We ran evGW0 on wurtzite AlN (space group P63mc) (on the r2SCAN structure) and found that its calculated band gap is 6.56 eV. When it is measured, the band gap is 6.2 eV (2H, 300 K).